First-principles data

| Crystal | Symmetry | System | Theory | Surface formation energy [J/m2] |
|---|---|---|---|---|
| ZnZrO3 | R3c | (11-20)-oriented surface, 5.3 Å slab | rigid-ion Morse (force field) | 2.09 |
| body-centered tetragonal ZnO | - | (100)-oriented surface, 5.5 Å slab | PBEsol+D3(BJ) | 1.15 |
| NbWSi4 | Cmmm | (010)-oriented surface, 12.1 Å slab | GGA-PBE | 2.12 |
| ordered InP0.5As0.5 | R3m | (11-20)-oriented surface, 8.6 Å slab | PET-OMat-S+D3(BJ) (machine-learned potential) | 0.70 |